Calculated properties

ZnO (zinc oxide), nearest-neighbor Mg_Zn–S_O pair by hybrid DFT (HSE06) → total spin moment for q = +2 0 Bohr magnetons, total spin moment for q = 0 0 Bohr magnetons
Ag3F4 (P63/m), (10-10) slab, Ag-terminated, with AgF2 beneath by DFT (r2SCAN) → scalar surface stress ½ Tr f (positive if tensile) 0.5 N/m